Calculated properties

La-Mg compound LaMg₂ (P6₃/mmc)
functional: r²SCAN
T_c (μ* = 0.10): 4.3 K
T_c (μ* = 0.16): 2.6 K

CrB-type AlZr (Cmcm)
functional: r²SCAN
T_c (μ* = 0.10): 1.2 K
T_c (μ* = 0.16): 0.24 K